We ran HSE06 on r²SCAN geometries on an O atom (neighbours Ga at 1.82 Å (which has 4 O), Zn at 1.94 Å (4 O), Zn at 1.96 Å (4 O); 2.59 Å from the defect) at interstitial H (charge 0; as H on metal; nearest metals Zn at 1.7 Å, Zn at 1.8 Å, Ga at 2.6 Å, Ga at 3.3 Å and Zn at 3.3 Å) in low-density amorphous structure of InGaZnO₄ at 5.53 grams per cubic centimetre (remark: a learned potential made the glass; this form is never the stable one in HSE06) and found that its isotropic hyperfine interaction constant of the ¹⁷O nucleus is -22.0 MHz, its smallest-magnitude ¹⁷O A-tensor principal component is -13.4 MHz, its ¹⁷O hyperfine principal value (intermediate in magnitude) is -13.7 MHz and its principal ¹⁷O hyperfine coupling constant of largest magnitude is -39.0 MHz.